First-principles data

## hydroxylated α-cristobalite SiO2(101) (single silanols, 4.9 OH/nm²), band of the umbrella of CH3 bonded to Si (2 modes per cell) at the reacting site after the step O-H* + SiMe3Cl → O-SiMe2Cl* + CH4, cell area 1.6 nm²
GGA-PBEsol results
remark: not checked against measurements; the product may have lower forms
infrared intensity I⊥ (per cell, field perpendicular to the surface plane): 20 km/mol

## amorphous InGaZnO4 of low density (4.75 g/cm³), In atom (neighbours O at 2.04, 2.06, 2.13, 2.21 and 2.23 Å; nearest metal Ga at 3.13 Å), defect-free, quenched sample 6
LAK ΔSCF on r2SCAN geometries results
remark: not checked against measurements; a learned potential made the glass
In 3d chemical shift in binding energy, referenced to the average of all In sites in the defect-free film: -0.45 eV

## the reaction H2* → 2 H* on Mo(110) precovered with 1.1 C6H6 per nm², 1.75 nm² cell
rev-vdW-DF2 results
remark: this method missed its lab check on clean surfaces' barriers
activation barrier relative to the adsorbed reactant: 0.09 eV
reverse Ea relative to isolated adsorbed products: 1.15 eV
apparent activation energy relative to the gas-phase reactant: -0.31 eV

## tungsten carbide [P-6m2, #187], Co diffusing by the vacancy mechanism, C-site substitutional–vacancy pair, vacancy also on the C site
RPBE on r2SCAN geometries results
remark: not checked against measurements
vacancy–solute binding energy, positive for attraction: 0.90 eV

## reaction C2H2* → 2 CH* on Al-terminated γ-TiAl(110)
harmonic transition-state theory on RPBE//rev-vdW-DF2 results
log10 of the forward rate constant in s⁻¹ at 200 °C: 10.0
log10 of the forward rate constant in s⁻¹ at 300 °C: 10.6
log10 of the forward rate constant in s⁻¹ at 400 °C: 11.0
log10 of the reverse rate coefficient in s⁻¹ per surface site at 300 °C, for unit coverages of the reacting species: 5.9
log10 of the probability of reaction per surface impingement from the gas at 300 °C: 0.0

## tungstenite (tungsten disulfide) [P6_3/mmc, #194], Ta in an interstitial position
r2SCAN+rVV10 with HSE06 band edges results
remark: a lower state may be missing; spin-orbit coupling matters here, and is left out; less sure for a partly filled d or f shell
(+2/0) level relative to the valence band maximum: 1.15 eV
(+2/0) level's depth below the conduction band minimum: 0.43 eV
(0/-1) level relative to the valence band maximum: 1.43 eV
(0/-1) level's depth below the conduction band minimum: 0.15 eV

## ZnCl2 on pristine cubic (bixbyite) In2O3(111), 0.56 intact molecules per nm²
r2SCAN+rVV10 results
shortest Cl(adsorbate)-In(surface) bond length: 2.69 Å
shortest Zn(adsorbate)-O(surface) bond length: 1.85 Å
largest Δd(Zn-Cl) on adsorption: 0.368 Å

## Br-covered Ge(100) at 7.8 Br atoms/nm², starting from the clean p(2×2) buckled-dimer surface, reaction 1/2 Br2(g) → Br(surface), 1.28 nm² surface cell
r2SCAN+rVV10 results
remark: this method missed its lab check on metals; a rebuilt layer, which a real surface needn't reach
mean reaction energy between zero coverage and this coverage: -1.69 eV
average reaction energy from 6.2 per nm² to this coverage: -0.50 eV

## mono-F-terminated Si(111), one F per top-layer Si, etch step (*Si)SiF3 + F(g) → *Si• + SiF4(g) (F• breaking the last Si-Si back bond; once the site has reacted with 2 F2), 1.15 nm² surface cell
RPBE//r2SCAN+rVV10 results
remark: not checked against measurements; an adsorbed atom starts beneath the surface; its electronic state is in doubt
energy of the adsorbed product state with respect to the separated reactants: -5.16 eV
energy to desorb the gaseous product: -0.31 eV

## substitutional fluorine impurity (F_O) in amorphous In-Ga-Zn-O of composition In:Ga:Zn = 2:1:3, charge state +1, fluoride ion, F–In bond lengths 2.15, 2.19 and 2.43 Å
r²SCAN results
remark: a learned potential made the glass
highest local vibrational mode frequency of the defect (harmonic, frozen host): 453 1/cm
Bader charge of that F: -0.81 e

## gaseous In(OEt)3⁺, doublet, cation of: triethoxoindium
ωB97X-D3(BJ) results
center-to-ligand d_min(In–O): 1.917 Å
longest centre–ligand distance r_max(In–O): 2.248 Å
smallest angle between two In–O bonds at the same In atom: 94 degrees
largest ∠O–In–O: 169 degrees

## tetragonal zirconia, N atom occupying an O lattice site, each chemical potential set to the energy per atom of the pure element
rev-vdW-DF2 with HSE06 band edges results
remark: not checked against measurements
midgap formation energy: 4.36 eV
stable charge state q at midgap EF: -1 e

## lone silicon adatom on otherwise adsorbate-free β-Si3N4(0001)
r2SCAN+rVV10 results
remark: the adatom is metastable, as it's lower once it enters or rearranges the surface; the program warned about an electronic state; the surface is metastable, as it has a lower form
shortest distance to an N atom at the most stable adsorption site: 1.72 Å
zad − z_top(clean) at the lowest-energy site: 0.88 Å
net atomic charge from Bader analysis at the most stable site: 0.94 e
abs(ms) of the adatom from Hirshfeld partitioning, lowest-energy adsorption site: 0.00 Bohr magnetons

## Pca2_1 HfO2 (010) slab in vacuum (6 cation layers), polar c axis, +1.5% in-plane biaxial strain, unpassivated
HSE06 on r2SCAN+rVV10 geometries results
remark: not checked against measurements
ΔE_bulk of the parent crystal at the same strain vs. the strain-free m-phase (P21/c): 88.9 meV per cation

## the gas-phase reaction WCl5(OH) → WCl5 + OH
a collision-limit estimate on PBE0-D3(BJ) results
remark: not checked against measurements; spin-orbit coupling is treated only roughly
upper limit of log10 k∞ (k∞ in s⁻¹) at 200 °C: -12.4
upper limit of log10 k∞ (k∞ in s⁻¹) at 300 °C: -7.2
upper limit of log10 k∞ (k∞ in s⁻¹) at 400 °C: -3.6

## gas-phase protolysis Mo(CH2CHCH2)Cp(CO)2 + HCOOH → Mo(HCOO)Cp(CO)2 + CH3CHCH2
transition-state theory with Eckart tunneling on r2SCAN-D4//ωB97X-D3(BJ) results
remark: the same calculation in ωB97M-V missed its lab check on rates; a lower saddle may exist
log10 k at 100 °C (high-pressure limit, k in cm³ molecule⁻¹ s⁻¹): -30.1
log10 k at 200 °C (high-pressure limit, k in cm³ molecule⁻¹ s⁻¹): -26.8
log10 k at 300 °C (high-pressure limit, k in cm³ molecule⁻¹ s⁻¹): -24.6
log10 k at 400 °C (high-pressure limit, k in cm³ molecule⁻¹ s⁻¹): -23.0

## amorphous In-Ga-Zn oxide (In:Ga:Zn = 1:3:6), Zn atom (bonded to 5 O at 1.94 to 2.20 Å), defect-free, quenched sample 2
r²SCAN results
remark: such values missed their lab check; a learned potential made the glass; the sign means little, as η is near 1
nuclear quadrupole coupling constant C_Q of ⁶⁷Zn: -8.7 MHz
asymmetry ηQ of the quadrupole coupling tensor: 0.90

## N vacancy near the interface of Si3N4 on the polar faces of Al0.25Ga0.75N, 1.4 Å into amorphous Si3N4 from interface 2 (N face, (000-1), of Al0.25Ga0.75N), site bonded to 3 Si
r²SCAN results
remark: one site in one model; a metastable level in HSE06; not converged with the cell's size; the same calculation in HSE06 missed its lab check
thermodynamic charge transition level ε(0/-1) referenced to the Al0.25Ga0.75N valence band maximum: 1.85 eV

## gas-phase ion-pair formation e⁻ + HfCpCl → HfCp⁺ + Cl⁻ + e⁻
CCSD(T)//ωB97X-D3(BJ) results
remark: not checked against measurements; a ground state's spin is unsure
Eth (thermochemical, 0 K): 7.96 eV

## Cl substituting for Si at the coincidence interface of tetragonal MoSi2(110) with Si-terminated 3C-SiC(111), 1 solute per 0.71 nm², 4:9 surface unit cell match, twist angle 0.1°, SiC strain -2% and -2.3%
RPBE results
remark: not checked against measurements; an idealized interface, with no sites tried inside the SiC
E_seg at the most stable segregation site, relative to a substitutional site in bulk MoSi2 (negative if bound): -2.83 eV

## alpha-quartz germanium dioxide [P3_121, #152], B in an interstitial position, each chemical potential set to the energy per atom of the pure element
HSE results
remark: a lower state may be missing; not checked against measurements
formation energy E_f of the defect with charge +3 for a Fermi level at the top of the valence band: -8.46 eV
formation energy E_f of the defect with charge -1 for a Fermi level at the top of the valence band: 6.20 eV

## hydroxylated α-Al2O3(0001) (15.3 bridging OH/nm²), band of the wag of SiH2 bonded to Cl and O (mixed with the scissor of SiH2 bonded to Cl and O; bend of OH bonded to two Al; one mode per cell) at the reacting site after the step O-H* + SiH2Cl2 → O-SiH2Cl* + HCl, cell area 1.4 nm²
GGA-PBEsol results
remark: not checked against measurements; the product may have lower forms
infrared intensity I⊥ (per cell, field perpendicular to the surface plane): 2.9 km/mol

## a 4-layer stack of MoSe2 in AbA BcB AbA BcB stacking, sites lettered from the bottom, anions in capitals, doped by two symmetric gates, carriers at 300 K, atoms held fixed
rev-vdW-DF2 with spin-orbit coupling results
remark: not checked against measurements
fraction of carriers in layer 3 from the bottom at an electron density of 1×10¹³ cm⁻²: 0.37
fraction of carriers in layer 4 from the bottom at an electron density of 1×10¹³ cm⁻²: 0.15
fraction of carriers in layer 1 from the bottom at an electron density of 3×10¹³ cm⁻²: 0.23
fraction of carriers in layer 2 from the bottom at an electron density of 3×10¹³ cm⁻²: 0.26
fraction of carriers in layer 3 from the bottom at an electron density of 3×10¹³ cm⁻²: 0.32
fraction of carriers in layer 4 from the bottom at an electron density of 3×10¹³ cm⁻²: 0.19

## otherwise clean AlN(11-20), reaction H* + H* → H2(g) (recombinative desorption) at two bonded surface atoms (Al-H and N-H), 1.07 nm² cell
rev-vdW-DF2//r2SCAN+rVV10 results
remark: r2SCAN+rVV10 missed its lab check on barriers
E_act: 1.48 eV
reverse barrier from the adsorbed products: 0.86 eV

## bare Ru(0001) slab, reaction HfCp2Cl2 → Hf(C5H5)2Cl* + Cl* (HfCp2Cl2 = dichlorobis(cyclopentadienyl)hafnium) at a full inhibitor layer of acetylacetone (enol) (bound by Hacac → C5H7O2* + ½ H2; 2.5 per nm²), 1.57 nm² supercell
optB88-vdW//r2SCAN+rVV10 results
remark: not checked against measurements; other bonds change too; the inhibitors move aside, over an unknown barrier
energy of the adsorbed products relative to the separated reactants: -0.82 eV

## gaseous Ge2H6, name: digermane
ωB97M-V//ωB97X-D3(BJ) results
remark: not checked against measurements
adiabatic IP: 9.24 eV

## amorphous NbN with one Nb atom replaced by W, averaged over sites
r²SCAN results
remark: a learned potential made the glass
q_Bader(W): 1.30 e
Bader atomic volume of W: 14.0 Å3
magnetic moment on W: 0.0 Bohr magnetons
nearest-neighbor distance of W: 2.08 Å

## Ti(NH2)CpCl2 adsorbed on N/Ti-terminated TiN(100)
rev-vdW-DF2 results
shortest adsorbate-to-substrate Ti–N bond distance: 2.10 Å
shortest titanium-titanium bond from adsorbate to surface: 3.03 Å
shortest adsorbate-to-substrate Cl–Ti bond distance: 2.45 Å
shortest adsorbate-to-substrate N–Ti bond distance: 2.12 Å
r_max(Ti–C), adsorbate-internal bonds: 2.44 Å
max. C-C bond length (adsorbate): 1.42 Å

## amorphous SiO2 capped with amorphous HfO2, O atom (bonded to 3 Hf at 1.97 to 2.09 Å; 3.8 Å from the defect's centre; 3.2 Å into the amorphous HfO2 from the interface) at an O vacancy (charge +1; spin moment 1 μB; 5.5 Å into the amorphous HfO2 from the interface) in a stack
PBEsol ΔSCF on HSE06 geometries results
remark: atoms' shifts narrowly missed their lab check; one small model of the interface
initial-state term of ΔEB(O 1s) relative to the same atom in the defect-free model: 0.33 eV
final-state term of ΔEB(O 1s) relative to the same atom in the defect-free model: -0.07 eV

## amorphous Si2N2O, one Kr atom, at one cell's lowest site, centred 2.63 Å from the nearest atom of the undisturbed glass, closest contact Kr to O 2.82 Å, at rest
r2SCAN+rVV10 results
remark: a learned potential made the glass
q_Bader(Kr): 0.02 e
largest single-atom displacement of the glass network: 0.19 Å
energy cost of deforming the glass: 0.16 eV

## reaction AlH2(acac)* → AlH(acac)* + H* on Al/Rh-terminated RhAl(110), acac: acetylacetonate
rev-vdW-DF2 results
remark: this method missed its lab check
activation barrier relative to the adsorbed reactant: 0.04 eV
apparent activation energy relative to the gas-phase reactant: -3.16 eV

## interstitial oxygen impurity at the asymmetric Σ75 (3 -4 0)/(2 -11 10) grain boundary with 52.2° misorientation in NiAl (CsCl structure), number 2 of 141 candidate sites, most stable first, ranked by a machine-learned force field, solute areal density 0.81 nm⁻²
LAK + Landauer transport results
remark: the same calculation in r2SCAN missed its lab check on pure metals' clean boundaries; may depend on the cell's size; may not be converged
change in specific resistance relative to the clean grain boundary: 0.101 fΩ m²
specific resistance: 0.879 fΩ m²
R̄ (incident from (3 -4 0) grain): 47.2 %
R̄ (incident from (2 -11 10) grain): 47.8 %
Landauer conductance divided by cross-sectional area: 0.5405 ×10¹⁵ S/m²